Computed values

When orthorhombic CaSrSi (Pnma) is calculated with derived from AMSET without the carriers' screening of phonons (r2SCAN's bands fitted to HSE06's, with spin-orbit coupling), and from the phonons' Boltzmann equation (r2SCAN), the maximum p-type thermoelectric figure of merit at 900 K (κ$_L$ scaled from 300 K) is 0.5.